Calculated properties

## non-crystalline In–Ga–Zn oxide with [In]:[Ga]:[Zn] = 3:2:1, O atom (bonded to 3 In; 3.71 Å from the defect) at an O vacancy holding one H (charge -1; as H on metal; the missing O was bonded to 1 In, 1 Ga and 2 Zn; nearest metals Ga at 1.8 Å, Zn at 1.8 Å, In at 2.4 Å, Zn at 2.4 Å and Ga at 2.6 Å)
DFT-r2SCAN results
remark: such values missed their lab check; a learned potential made the glass; it may ionize in a larger cell; metals trap two of the electrons, and in HSE06 such forms are almost never as stable as charge +1
quadrupole coupling C_Q of ¹⁷O: 5.41 MHz
field-gradient asymmetry η: 0.46

## AlN(0001), with three F for every four top Al atoms, surface F atom (bonded to Al, and to Ga of the adsorbate; 0.1 Å below the adsorbate-free surface's top heavy atom) beside intact adsorbed GaMe3, coverage 1.00 per nm²
HSE06 ΔSCF on r2SCAN+rVV10 geometries results
remark: its lab check passed, but had no case like this; the slab has an unscreened polarization field; the slab's own field lowers the top's lines by roughly 0.55 eV against the substrate's; at best metastable, as a reacted form is lower; a bond of the surface opens
core-level F 1s binding energy (from the vacuum level of the adsorbate-free surface, calibrated to one measured line): 692.12 eV

## elementary step RuH₂(PF₃)₄* → RuH(PF₃)₄* + H* on RuAl(100) (Al termination) with C₂H₅ pre-adsorbed at 4.3 per nm², 1.61 nm² cell
r2SCAN+rVV10//rev-vdW-DF2 results
remark: the same calculation in rev-vdW-DF2 missed its lab check on clean surfaces' barriers; the program warned about an electronic state
energy of the transition state relative to the gas-phase reactant: 0.67 eV

## the aqueous cleavage of the Si-B bond of SiF3-BH3⁻ (a cluster model of boron-doped silicon) by HF, 3 further explicit waters, etchant at 1 mol/L, associative path
ωB97M-V/C-PCM//B3LYP-D4 results
remark: this method missed its lab check
Gibbs energy barrier at 25 °C (largest rise from the reactants or any minimum reached first): 124.9 kJ/mol
log10 of the Eyring rate per bond in s⁻¹ (25 °C, 1 mol/L of etchant): -9.1

## low-density amorphous SiO₂ network, one NO molecule, at one cell's bottleneck, centred 3.23 Å from the nearest atom of the undisturbed glass, closest contact N to O 3.22 Å, at the transition state
r2SCAN+rVV10 results
remark: the glass is a bond-switching model; the search can miss sites where the gas takes an electron or reacts; the top is approximate, as no saddle converged
harmonic wavenumber of the guest with the glass held still (highest mode): 1990 cm-1
harmonic wavenumber of the guest with the glass held still (2nd highest mode): 80 cm-1
harmonic wavenumber of the guest with the glass held still (3rd highest mode): 50 cm-1
harmonic wavenumber of the guest with the glass held still (4th highest mode): 40 cm-1

## decomposition of adsorbed CoH(PF₃) to adsorbed CoH and adsorbed PF₃ on Co/Si-terminated CoSi₂(110)
RPBE//rev-vdW-DF2 results
activation barrier from the adsorbed reactant: 0.46 eV

## silylation Cu(acac)2 + SiHCl₃ → Cu(SiCl₃)(acac) + acacH in the gas phase, Hacac: acetylacetone (enol), acac: acetylacetonate
transition-state theory with Eckart tunneling on ωB97M-V//ωB97X-D3(BJ) results
remark: not checked against measurements
log10 of the rate constant in cm³ molecule⁻¹ s⁻¹ (100 °C, high-pressure limit): -33.2
log10 of the rate constant in cm³ molecule⁻¹ s⁻¹ (200 °C, high-pressure limit): -29.4
log10 of the rate constant in cm³ molecule⁻¹ s⁻¹ (300 °C, high-pressure limit): -26.9
log10 of the rate constant in cm³ molecule⁻¹ s⁻¹ (400 °C, high-pressure limit): -25.1

## HZO (Pc), defect pair of Hf-site Sr and O-site F (Sr(Hf)–F(O)), polar orthorhombic phase, Hf and Zr in alternate (001) planes, charge -1, on the O site with 2 Hf at 2.04 to 2.13 Å and 1 Zr at 2.17 Å
DFT-r2SCAN results
remark: such values missed their lab check
initial-state O 1s binding-energy shift from the perfect crystal (one atom 3.1 Å from the defect's centre): -0.13 eV
initial-state O 1s binding-energy shift from the perfect crystal (one atom 3.2 Å from the defect's centre): -0.63 eV
initial-state O 1s binding-energy shift from the perfect crystal (one atom 3.3 Å from the defect's centre): -0.10 eV
initial-state O 1s binding-energy shift from the perfect crystal (one atom 3.4 Å from the defect's centre): -0.13 eV
initial-state O 1s binding-energy shift from the perfect crystal (one atom 3.5 Å from the defect's centre, the lower in value of 2 sorts there): -0.51 eV
initial-state O 1s binding-energy shift from the perfect crystal (one atom 3.5 Å from the defect's centre, the higher in value of 2 sorts there): -0.16 eV

## clean NiAl(110), C atom (bonded to 3 H and N; one of 6 alike) of intact adsorbed SiH(NMe2)3, coverage 1.08 per nm²
r2SCAN ΔSCF on r2SCAN+rVV10 geometries results
remark: not checked against measurements; at best metastable, as a reacted form is lower; the hole is probably overscreened in this small cell
core-level C 1s binding-energy shift (relative to C bonded to 3 H and N in gaseous SiH(NMe2)3, after adding the adsorbate-free surface's work function): -0.04 eV

## O-vacancy defect near the interface between Al₂O₃ and Al₀.₂₅Ga₀.₇₅N(0001), 3.1 Å into the amorphous Al2O3 from interface 1, the Ga face, (0001), of Al0.25Ga0.75N against Al2O3, at a site bonded to 3 Al
DFT-HSE06 results
remark: one site in one model
net spin moment (charge state +1): 1 μB
shortest distance across the vacancy, Al-Al (charge state +1): 3.33 Å
largest Hirshfeld spin of one atom, on Al (charge state +1): 0.38 μB

## the reaction CH* → C* + H* on Co/Si-terminated CoSi(100) precovered with 15.4 Si per nm², 1.17 nm² cell
harmonic transition-state theory on r2SCAN+rVV10//rev-vdW-DF2 results
remark: the same calculation in rev-vdW-DF2 missed its lab check on clean surfaces' barriers; the surface itself rearranges; the layer rearranges into a higher form than its reference, and a lower one may exist; the slab's lower magnetic state isn't used
log10 of the backward rate constant in s⁻¹ (300 °C, per site at unit coverages): 0.6

## h-boron nitride, defect pair of B-site Be and B on the N site (Be(B)–B(N)), at the measured lattice, charge 0, spin 1/2, about Cs symmetry, nucleus: N with 3 B at 1.45 to 1.47 Å, 2.51 Å from the atom with the most spin, mean of 2 alike
r2SCAN on HSE06 geometries results
net spin on the atom (in its Voronoi cell): 0.017 electrons

## zinc blende GaN with Mg on 4.17% of the cation sites and Ge on 4.17% of the cation sites, stress-free, one quasi-random Ga44Mg2Ge2N48 cell
DFT-PBEsol results
remark: not checked against measurements
lattice constant a: 4.504 Å

## an extra Ni atom in amorphous TiO2, charge +3, Fermi level at mid-gap, mean over cells' lowest sites
HSE06 on r2SCAN geometries results
remark: not checked against measurements; a learned potential made the glass
solution energy (against a free Ni atom): -4.77 eV

## one N2 molecule on free-standing monolayer 1H-MoS2 with a vacancy of one Mo and three of its S neighbours (cut from the upper face)
r2SCAN+rVV10 results
remark: r2SCAN+rVV10 missed its lab check on the few such cases measured; the defect has reconstructed, with an atom moved to another site; one such state, which may not be the lowest
energy relative to the free gas (chemisorbed): 0.002 eV

## 2H-WSe2 (P63/mmc) with Ti on 4.17% of the W sites (6.7×10²⁰ cm⁻³), bulk layered crystal, periodic array of neutral dopants, at the undoped r2SCAN+rVV10 lattice
r2SCAN on r2SCAN+rVV10 geometries results
remark: the same calculation in HSE06 missed its lab check
change from spin-orbit coupling in the optical effective mass (undoped host with as many holes in rigid bands): 2 %